Crystal; Symmetry; Case; experimental value; Functional; Remark; Result
EuPd5; F-43m; -; -; WC; -; calculated band gap 0.00 eV
CO2; C2221; -; CO2 (dry ice, Pa-3): density = 1560 kg/m³; DFT (PBEsol); -; "density 3.080 g/cc; nearest-neighbor distance averaged over all atoms 1.383 Å; a-axis length 3.896 Å; lattice constant b 7.166 Å; c 6.799 Å; mean distance between the carbon site and the 4 closest atoms 1.392 Å"
RbNdS2; R-3m; -; -; HSE06 hybrid DFT; doubtful: the run may have ended in a false, metastable or unconverged electronic or spin state; calculated band gap 3.17 eV
VNiSi; Pnma, #62; -; -; rMS-RPBEl; -; mean density of states in a window of roughly ±0.4 eV centred on EF 0.728 states/eV per atom
Mn2Fe4SiGe; P4/mmm; -; -; MS0; -; calculated band gap 0.00 eV
CrCu₃; I4/mmm, #139; on the lattice of CrAl3; -; r2SCAN meta-GGA; -; "nearest-neighbor distance averaged over all atoms 2.703 Å; mean distance between the copper site and the 12 closest atoms 2.751 Å"
RbLiH2Br2Cl2; C2; +2.4% uniaxial strain along [010]; -; r2SCAN meta-GGA; -; mh* (harmonic average over directions) 1.593 m_e
CsRbCu2F6; I422; at 2 GPa; -; r2SCAN meta-GGA; -; cell volume per atom 14.5 Å3/atom
ordered Ga₀.₅In₀.₅As; Pmc2₁, #26; -; Ga0.5In0.5As (alloy, F-43m): band gap = 0.81 eV; HSE06 hybrid DFT; -; calculated lowest direct bandgap 0.702 eV
C₁₂H₂₄N₂S₂; P-1, #2; at 4.5 GPa; -; GW (G₀W₀@r²SCAN); -; calculated band gap 3.99 eV
LaHf; Pm-3m, #221; -; -; PET-MAD-S 1.6 (machine-learned potential); -; "second-order elastic constant C11 37.15 GPa; second-order elastic constant C12 57.07 GPa; second-order elastic constant C44 37.18 GPa"
BaSrCo₄P₈; P4/mmm, #123; +2% biaxial strain in the (001) plane; -; optB86b-vdW; -; cell volume per atom 17.3 Å3/atom